{"formula": "a-HfO2 (6.7 OH/nm²)", "case": "reaction Ru(tmm)(CO)3 → Ru(tmm)(CO)2* + CO (Ru(tmm)(CO)3 = tricarbonyl(trimethylenemethane)ruthenium) at a full inhibitor layer of butanethiol (bound by BuSH + OH* → C4H9S* + H2O; 3.3 per nm²), 1.19 nm² surface unit cell, gas-phase pressure of 10 Pa", "xc": "transition-state theory on ωB97M-V//r2SCAN+rVV10", "remark": "not checked against measurements; a structure isn't fully relaxed; from a constrained structure, not a true saddle; one patch of a glass that a learned potential made; the final products' energy is unknown; with estimated vibrations", "log10 of the net rate per site in s⁻¹ at 150 °C, for this reaction in the absence of competing ones": -36.8, "log10 of the net rate per site in s⁻¹ at 250 °C, for this reaction in the absence of competing ones": -29.9, "log10 of the net rate per site in s⁻¹ at 350 °C, for this reaction in the absence of competing ones": -25.1}
{"formula": "Al_6/α-cristobalite SiO2(101), F coverage 4.9 per nm²", "case": "unreacted with the surface", "xc": "HSE06+D3(BJ)//r2SCAN+rVV10", "remark": "the same calculation in r2SCAN+rVV10 missed its lab check; rests on an intact structure that is metastable against reacting with the surface; the flat form isn't level", "energy of the heaped or upright form less the flat-lying form [eV]": -0.80}
{"formula": "loss of one H atom from adsorbed NH3 to the Mo(110) surface, leaving NH2* and H*, at a chlorine precoverage of 5.3 atoms per nm²", "case": "periodic surface cell of 1.12 square nanometres", "xc": "harmonic transition-state theory on optB88-vdW//rev-vdW-DF2", "remark": "the same calculation in rev-vdW-DF2 missed its lab check on clean surfaces' barriers; the layer rearranges into a higher form than its reference, and a lower one may exist; any barrier to entering the layer is left out", "log10 of the reactive sticking coefficient at 300 °C, neglecting site blocking by the layer": -3.3}
{"formula": "fluorine interstitial (F_i) in amorphous InGaZnO4", "case": "charge -1, as a fluoride ion, with F bonded to Zn at 1.96 Å, In at 2.11 Å, Zn at 2.38 Å", "xc": "r²SCAN", "remark": "a learned potential made the glass", "highest local vibrational mode frequency of the defect (harmonic, frozen host) [cm^-1]": 480, "Bader charge on that F atom [e]": -0.80}
{"formula": "zinc blende carborundum", "case": "substitutional iridium impurity at the carbon site (Ir_C), q = +1, defect density 1×10²⁰ cm⁻³, without phonon-carrier scattering", "xc": "HSE06 (partly with r2SCAN force constants) + T-matrix and Boltzmann transport", "remark": "the same calculation in r2SCAN missed its lab check on dopants that give free carriers; the defect's scattering is probably a little low; from a small supercell, whose images affect the defect strongly", "reduction in lattice thermal conductivity at 300 K [%]": 69, "defect-induced thermal resistivity at 300 K [m K/kW]": 4.0}
{"formula": "amorphous In-Ga mixed oxide with a molar In-to-Ga ratio of 3:1", "case": "In atom (with a share of the trapped electrons; neighbours O at 2.13, 2.21, 2.29 and 2.49 Å; nearest metal In at 2.88 Å; 2.21 Å from the defect) at an O vacancy (charge 0; the missing O was bonded to 3 In and 1 Ga; nearest metals In at 1.9 Å, In at 2.2 Å, In at 2.5 Å, Ga at 3.1 Å and Ga at 3.5 Å)", "xc": "LAK ΔSCF on r2SCAN geometries", "remark": "not checked against measurements; a learned potential made the glass; it may ionize in a larger cell; includes a lasting rearrangement of the glass", "In 3d XPS binding energy shift vs. the mean over In atoms in the defect-free film [eV]": -0.45}
{"formula": "Σ33 (714)[11-2] symmetric tilt grain boundary in bcc W", "xc": "r2SCAN + Landauer transport", "remark": "this method missed its lab check", "resistance-area product [fΩ m²]": 1.38, "average electron reflection coefficient [%]": 53.7, "Landauer conductance per unit area [×10¹⁵ S/m²]": 0.3898}
{"formula": "diamond cubic elemental silicon", "case": "titanium interstitial (Ti_i)", "xc": "DD-RSH-CAM", "remark": "a lower state may be missing; a charge may not be stable; this method missed its lab check", "highest stable charge state [e]": 2}
{"formula": "hydroxylated monoclinic ZrO2(-111) with 4.5 bridging OH nm⁻²", "case": "reaction [C4H10O3P]H* + HfCl4 → [C4H10O3P]HfCl3* + HCl at a full inhibitor layer of butylphosphonic acid (bound by BuPO3H2 + OH* → PC4H10O3* + H2O; 4.5 per nm²), 1.33 nm² surface unit cell, gas-phase pressure of 10 Pa", "xc": "transition-state theory on r2SCAN+rVV10", "remark": "not checked against measurements; an unconfirmed saddle; the reference layer relaxed to a lower form; with estimated vibrations", "Arrhenius parameter E_a for the rate constant from the adsorbed state at 250 °C [eV]": 1.44, "log10(ν / s⁻¹) of the reaction out of the adsorbed state at 250 °C": 13.1, "common logarithm of the forward reaction rate coefficient (per second, from the adsorbed state) at 250 °C": -0.8, "log10 of the reaction probability at 250 °C": -5.8}
{"formula": "amorphous In-Ga-Zn-O (In:Ga:Zn = 5:1:6)", "case": "O atom (bonded to 1 In and 3 Zn; 3.58 Å from the defect) at interstitial H (charge -1; as a hydroxyl; nearest metals Zn at 2.3 Å, Zn at 2.3 Å, Zn at 2.5 Å, In at 2.6 Å and Ga at 2.7 Å)", "xc": "HSE06 on r2SCAN geometries", "remark": "such values missed their lab check; a learned potential made the glass; it may ionize in a larger cell; metals trap two of the electrons, and in HSE06 such forms are almost never as stable as charge +1; includes a lasting rearrangement of the glass", "¹⁷O C_Q [MHz]": -2.61}
{"formula": "scandium–cesium neutral-atom pair in isolation", "case": "pair potential normalized to the Coulomb repulsion of the bare nuclei, lowest electronic state obtained", "xc": "scalar-relativistic r2SCAN", "remark": "not checked against measurements", "screening function at r = 0.6 Å": 0.0387, "screening function at r = 0.7 Å": 0.0270, "screening function at r = 0.8 Å": 0.0198, "screening function at r = 0.9 Å": 0.0150, "screening function at r = 1 Å": 0.0114, "screening function at r = 1.1 Å": 0.00851}
{"formula": "clean Mo(110) vs. a-Si3N4 bearing 4.3 NH2/nm² and 4.3 NH/nm²", "case": "initial uptake of MoO2Cl2 after the inhibitor 1,2,4-triazole (100 Pa; a layer with a one-molecule gap in each cell wherever it stays), precursor pressure of 10 Pa", "xc": "transition-state theory on rev-vdW-DF2//r2SCAN+rVV10 (no better than guessing on published processes)", "remark": "this method missed its lab check on sticking probabilities; first steps on ideal surfaces, not a film's selectivity; one patch of a glass that a learned potential made; the slab has a lower form; this approach missed its lab check on selectivity; uptake on Mo(110) may be too high", "log10 of the uptake selectivity for Mo(110) over Si3N4 (ratio of rates) at 550 °C": 7.3}